Calculated properties

- ferroelectric orthorhombic hafnia, point defect V(O), on the O site with 4 Hf neighbours at a mean 2.18 Å, net spin 1 μB at charge -1 and 0 μB at charge -2: DD-r²SCAN (remark: such barriers missed their lab check, and real ones can be far lower) classical barrier to electron trapping by the defect in charge state -1, from configuration-coordinate curves 0.01 eV, Marcus electron-capture barrier, q = -1 0.00 eV